Calculated properties

According to r2SCAN+rVV10, Y2NBi [P4/nmm, #129] has a ΔHf of -1.6 eV per atom. At the hybrid DFT (HSE06) level, Te replacing B (Te_B) in silver tetracyanoborate [P-43m, #215] (substitution level 1/4) shows a substitutional energy of 6.3 eV. According to DFT (r2SCAN), Sn replacing Ga (Sn_Ga) in InGa2 [Fd-3m, #227] (substitution level 1/16) (remark: doubtful) has a substitutional energy of 0.0 eV. According to MACE-MPA-0 (machine-learned potential), Ti2V3Fe [R-3m, #166] (remark: doubtful: it relaxed to a cell whose proportions differ from the given one's by over 8%) has a G_Hill of 56.02 GPa, an E_Hill of 149.6 GPa, a C11 of 213.1 GPa, a C12 of 106.1 GPa, a C13 of 126.0 GPa and a C33 of 219.1 GPa. At the DFT (r2SCAN) level, the (110) surface of Mg2TiAu3 [P4/mmm] (8.9 Å film) shows an average nearest-neighbour interatomic distance of 2.757 Å, a film thickness (nucleus to nucleus) of 6.935 Å and a shortest interatomic contact of 2.726 Å. At the DFT (r2SCAN) level, a neutral missing Se atom (v_Se) in Cs2SeS2 [Cmc21, #36] (40-atom cell, μi = μi(pure element)) shows an energy of formation of 0.9 eV. At the r2SCAN+rVV10 level, Os replacing Fe (Os_Fe) (next to 3 Co, 7 Fe and 4 Ga) in Fe4CoGa2 [R-3m, #166] (substitution level 1/16) (remark: doubtful: it includes the strain energy of another functional's geometry) shows a substitutional energy of 0.4 eV. According to DFT (r2SCAN), a (11-20)-oriented Y4SnC2Bi surface [P-6m2, #187] (slab thickness = 3.6 Å) has a calculated band gap Eg of 0.0 eV.